Task: estimate the HSE result for the Nb₃IrPt₂(101) surface (P4/mmm) (8.2-Å-thick slab).
Answer: computed bandgap energy 0.00 eV